{"compound": "scandium ruthenium aluminum germanide Sc3RuAl3Ge2", "space_group": "P-62m", "method": "r²SCAN", "average Bader volume per Sc atom [Å^3]": 11.5, "average Bader volume per Ru atom [Å^3]": 34.8, "average Bader volume per Al atom [Å^3]": 9.5, "average Bader volume per Ge atom [Å^3]": 29.5}
{"compound": "La6Bi2SbSe3", "space_group": "C2/m", "method": "r2SCAN+rVV10", "average Bader volume per La atom [Å^3]": 24.3, "average Bader volume per Bi atom [Å^3]": 44.4, "average Bader volume per Sb atom [Å^3]": 43.2, "average Bader volume per Se atom [Å^3]": 34.8}
{"compound": "Y3Cu4Zn2", "space_group": "Amm2", "method": "r²SCAN", "average Bader volume per Y atom [Å^3]": 15.9, "average Bader volume per Cu atom [Å^3]": 19.7, "average Bader volume per Zn atom [Å^3]": 19.0}
{"compound": "cerium ultraphosphate (CeP5O14)", "space_group": "Pmna", "method": "r2SCAN+U", "average Bader volume per Ce atom [Å^3]": 17.4, "average Bader volume per P atom [Å^3]": 2.9, "average Bader volume per O atom [Å^3]": 16.4}
{"compound": "hafnium zirconium nitride Hf5ZrN5", "space_group": "C2/m", "method": "r²SCAN", "average Bader volume per Hf atom [Å^3]": 13.6, "average Bader volume per Zr atom [Å^3]": 11.3, "average Bader volume per N atom [Å^3]": 12.1}
{"compound": "La3Ni2In7 intermetallic", "space_group": "Cmmm", "method": "r²SCAN", "average Bader volume per La atom [Å^3]": 24.5, "average Bader volume per Ni atom [Å^3]": 18.4, "average Bader volume per In atom [Å^3]": 27.0}
{"compound": "HfTiNb intermetallic", "space_group": "C2/m", "method": "r²SCAN", "average Bader volume per Hf atom [Å^3]": 20.4, "average Bader volume per Ti atom [Å^3]": 15.3, "average Bader volume per Nb atom [Å^3]": 21.9}
{"compound": "palladium bismuth arsenide Pd8Bi2As", "space_group": "P4/mmm", "method": "r²SCAN", "average Bader volume per Pd atom [Å^3]": 16.9, "average Bader volume per Bi atom [Å^3]": 19.2, "average Bader volume per As atom [Å^3]": 14.4}